Calculated properties

Crystal  Symmetry  Case  Theory  Remark  Result
tetragonal TiAlN2 (titanium aluminum nitride)  I41/amd  bound C–vacancy pair, with the vacancy on the N site,, C next to 3 Al and 3 Ti, including the vacancy's formation, C taken from diamond, removed N referred to the pure element  r²SCAN+rVV10 on rescaled r²SCAN geometries  not checked against measurements  E_sol (no ZPE) 2.24 eV
trigonal V2N (vanadium nitride)  P-31m  Rh atom occupying a N lattice site, lowest-energy inequivalent site  PBEsol on r²SCAN geometries  not checked against measurements  dissolution energy of Rh with bulk Rh and N2 as reference states 6.56 eV
cubic PtAl2 intermetallic  Fm-3m  Bi atom occupying an Al lattice site  RPBE on r²SCAN geometries  not checked against measurements  Bi impurity formation energy, referenced to bulk Bi and bulk Al 1.85 eV
interstitial Ga in amorphous TiB2  -  relaxed from the largest voids, site-averaged  RPBE on r²SCAN geometries  not checked against measurements; a learned potential made the glass; the glass settled further at some sites; an estimate, as the glass settled further at some sites  insertion energy relative to bulk Ga 0.72 eV
TaN  P-6m2  S trapped at a vacancy of Ta, S next to 2 N, including the vacancy's formation, S taken from S2 gas, removed Ta referred to the pure element  PBEsol on rescaled r²SCAN geometries  not checked against measurements  E_sol (no ZPE) 5.08 eV; ZPE-corrected solution energy (ZPE from r2SCAN) 5.10 eV
interstitial Nb in amorphous TaB2  -  relaxed from the largest voids, site-averaged  PBEsol on r²SCAN geometries  not checked against measurements; a learned potential made the glass  insertion energy relative to bulk Nb -0.50 eV
a-MgSiO3  -  one H2O molecule, guest in the most stable position of one cell, its centre 2.52 Å from the nearest atom of the empty glass, nearest guest–host pair H–O at 1.73 Å  PBE0-D3(BJ) on r²SCAN+rVV10 geometries  not checked against measurements; a learned potential made the glass; for the intact gas, which may also react with the glass  incorporation energy E_inc (free-gas reference, negative means bound) -1.36 eV
Ni2Si  Pnma  B trapped at a vacancy of Ni, the lowest of the inequivalent Ni sites, B next to 8 Ni, one Si atom moved from its own site to a site of Ni, including the vacancy's formation, B taken from α-rhombohedral B, removed Ni referred to the pure element  DFT (r2SCAN)  not checked against measurements  E_sol (no ZPE) 2.59 eV